Computed values

r2SCAN meta-GGA predicts that rhombohedral Ba3In2Rh7 (space group R-3m, No. 166) has an ε2 at 0.5 eV excluding the intraband (Drude) term of 53, an ε2 at 0.75 eV excluding the intraband (Drude) term of 45, an ε2 at 1 eV excluding the intraband (Drude) term of 55, an ε2 at 1.25 eV excluding the intraband (Drude) term of 44, an ε2 at 1.5 eV excluding the intraband (Drude) term of 33 and an ε2 at 2 eV excluding the intraband (Drude) term of 20. r2SCAN meta-GGA gives Ce5PrN6 (space group C2/m) a Ce 5d PDOS per atom integrated over occupied states of 1.6, a barycentre of the filled part of the Ce 5d band referenced to the Fermi energy of -2.79 eV, a Ce 4f PDOS per atom integrated over occupied states of 1.0, a barycentre of the filled part of the Ce 4f band referenced to the Fermi energy of -0.98 eV, a Pr 5d PDOS per atom integrated over occupied states of 1.6 and a barycentre of the filled part of the Pr 5d band referenced to the Fermi energy of -2.49 eV.